formula & case & theory & remark & result \\
\hline
the gas-phase dissociation ICN⁻ → CN + I⁻ & parent molecule: cyanogen iodide & ωB97M-V//ωB97X-D3(BJ) & not checked against measurements & E$_{diss}$ at 0 K 2.21 eV \\
gas-phase EI fragmentation pathway IrCl4 + e⁻ → IrCl3 + Cl⁺ + 2e⁻ & - & ωB97M-V//ωB97X-D3(BJ) & not checked against measurements & thermodynamic energy threshold E$_{thr}$ at 0 K 15.07 eV \\
the gas-phase ion-pair formation e⁻ + FeH2 → FeH⁺ + H⁻ + e⁻ & - & r2SCAN-D4//ωB97X-D3(BJ) & not checked against measurements & thermodynamic energy threshold E$_{thr}$ at 0 K 9.65 eV \\
amorphous Al$_2$O$_3$ film surface with an areal OH density of 7.2/nm² & reaction O-H* + Ru(EtCp)2 → O-Ru(EtCp)* + EtCpH (Ru(EtCp)2 = bis(ethylcyclopentadienyl)ruthenium) at a full inhibitor layer of aniline (bound by aniline + OH* → C6H6N* + H2O; 4.5 per nm²), less one molecule per cell,, 1.11 nm² cell, gas at 10 Pa & transition-state theory on ωB97M-V//r2SCAN+rVV10 & not checked against measurements; a surface atom is drawn up, over an unknown barrier; crowded by its periodic images; from a constrained structure, not a true saddle; one patch of a glass that a learned potential made; the slab has a lower form; with estimated vibrations & decadic logarithm of the rate coefficient in s⁻¹ for reaction out of the adsorbed state at 250 °C -35.1 \\